[DFT (r2SCAN)] ordered Hf0.5Zr0.5Co2B2 (space group P4/mmm, tetragonal): ρ × λ (worst axis) = 12.9 ×10⁻¹⁶ Ω m²
[DFT (r2SCAN)] Ti4CO (space group I41md, tetragonal): ρ × λ (worst axis) = 33.2 ×10⁻¹⁶ Ω m²
[DFT (r2SCAN)] Pd6Mg8Sc (space group R-3, rhombohedral): ρ × λ (worst axis) = 17.6 ×10⁻¹⁶ Ω m²
[DFT (r2SCAN)] La3NiZn3 (space group Imm2): ρ × λ (worst axis) = 33.5 ×10⁻¹⁶ Ω m²
[DFT (r2SCAN)] Cu4HfSc3 (space group R-3m, rhombohedral): ρ × λ (worst axis) = 11.8 ×10⁻¹⁶ Ω m²
[DFT (r2SCAN)] ZrBi6O12 (space group R-3, rhombohedral): ρ × λ (worst axis) = 198 ×10⁻¹⁶ Ω m², degree of spin polarization of the current = -90 %
[DFT (r2SCAN)] Au2IrBa6 (space group Pnnm, orthorhombic): ρ × λ (worst axis) = 59.3 ×10⁻¹⁶ Ω m²
[DFT (r2SCAN)] Au14CuPd (space group P4/mmm, tetragonal): ρ × λ (worst axis) = 11.3 ×10⁻¹⁶ Ω m²
[DFT (r2SCAN)] Al12Ag7Ca2 (space group P-6, hexagonal): ρ × λ (worst axis) = 28.9 ×10⁻¹⁶ Ω m²
[DFT (r2SCAN)] Cu3MgCa3 (space group P21/m, monoclinic): ρ × λ (worst axis) = 25.9 ×10⁻¹⁶ Ω m²
[DFT (r2SCAN)] MgFeIn4 (space group Pmma): ρ × λ (worst axis) = 48.5 ×10⁻¹⁶ Ω m²
[DFT (r2SCAN)] Al6HfSc (space group P4/mmm, tetragonal): ρ × λ (worst axis) = 15.1 ×10⁻¹⁶ Ω m²
[DFT (r2SCAN)] FeTeSe (space group Pmn21, orthorhombic): ρ × λ (worst axis) = 64.4 ×10⁻¹⁶ Ω m²
[DFT (r2SCAN)] SnAlGa (space group P21/m, monoclinic): ρ × λ (worst axis) = 11.1 ×10⁻¹⁶ Ω m²
[DFT (r2SCAN)] Ag2IrSc3 (space group Cmmm, orthorhombic): ρ × λ (worst axis) = 16.0 ×10⁻¹⁶ Ω m²
[DFT (r2SCAN)] ZnCu4Ni4 (space group I4/mmm, tetragonal): ρ × λ (worst axis) = 14.8 ×10⁻¹⁶ Ω m²